DFT-r2SCAN gives triclinic CsH$_4$Rb$_3$Se$_4$ (P1) (uniaxially strained by -1% along [100]) an ε(0) of 5.8.
DFT-r2SCAN predicts that RbCa2BO3Br2 (R32) has an effective mass of electrons of 0.52 m_0.
DFT-r2SCAN gives trigonal Al$_2$Fe$_7$ (P$\bar{3}$m1) (at p = 3 GPa) a V/N of 11.8 Å³/atom.
DFT-HSE06 predicts that rhombohedral Co$_3$GaMg$_2$ (R$\bar{3}$m) (under biaxial strain of -2% in the (0001) plane) has a computed E$_g$ of 0.00 eV.